DFT results

compound  symmetry  system  theory  strain energy per atom [meV per atom]  average of the two in-plane principal stresses (tension taken as positive) [GPa]
Ga2AlP2As  Imm2  +1% biaxial strain in the (010) plane  PET-OMAD-S (machine-learned potential)  2.030  1.524